DFT (r2SCAN) predicts that a freestanding 1.11 nm thick membrane with (10-10) surface orientation, made of Ni2Al3 (space group P-3m1) (10 atomic planes, top and bottom surfaces terminated by aluminum) has a g(EF), electronic density of states per atom at the Fermi level of 0.238 states/(eV atom).

DFT (PBEsol) predicts that the band of the symmetric C-H stretch of CH2 bonded to two C (mixed with the C-H stretch of CH2 bonded to two C; the lower in wavenumber of 2 such; one mode per cell) at the reacting site after the step O-H* + Ir(EtCp)(cod) → O-Ir(cod)* + EtCpH (cod = 1,5-cyclooctadiene) on α-cristobalite SiO2(101) with 4.9 single silanols per nm² (1.6 nm² cell) (remark: another conformer than in r2SCAN+rVV10; the product may have lower forms) has an average length of the bonds undergoing the stretching vibration of 1.109 Å.